First-principles data

Formula, Symmetry, Method, Volume [Å³/atom]
AgAuCs4Ni2O8, "Cm, #8", r2SCAN+U, 23
Li2MgThS4, I-42m, r2SCAN meta-GGA, 20
Al2Cu5Ga3SSe9, "C2, #5", r2SCAN meta-GGA, 21
Ta2WB4, Imm2, DFT (PBEsol), 10
K2TlSbTe3, P213, DFT (PBEsol), 36
BiO3Rb, "Pm-3m, #221", r2SCAN+rVV10, 15
ScNbO4, P21, HSE06 hybrid DFT, 12
Al4As2LiNi, "R-3m, #166", r2SCAN meta-GGA, 18